Calculated properties

V_O–N complex near the a-Al2O3/a-InGaZnO4 interface (depth in a-InGaZnO4 = 2.5 Å, relative to interface 2) was studied in r2SCAN meta-GGA (remark: one site in one model; a nearby site is lower; a lower state of another sort isn't counted; a lower structure may be missing; the defect moves or rebonds away from this site; an unsure charge correction; not checked against measurements), where its binding energy (positive if bound) relative to a free N atom (Fermi level at the VBM of amorphous InGaZnO4) equals 6.95 eV and its binding energy (positive if bound) relative to a free N atom (Fermi level at mid-gap of amorphous InGaZnO4) equals 4.95 eV.
Within HSE06 hybrid DFT, the oxygen vacancy complexed with nitrogen in the vicinity of the interface of amorphous Al2O3 with bixbyite-type In2O3(001) (depth into In2O3 (bixbyite) from interface 1: 7.3 Å) (remark: one site in one model; the defect moves or rebonds away from this site; an unsure charge correction; not checked against measurements) is found to have a binding energy (positive if bound) relative to a free N atom (Fermi level at the VBM of bixbyite In2O3) of 5.22 eV and a binding energy (positive if bound) relative to a free N atom (Fermi level at mid-gap of bixbyite In2O3) of 1.91 eV.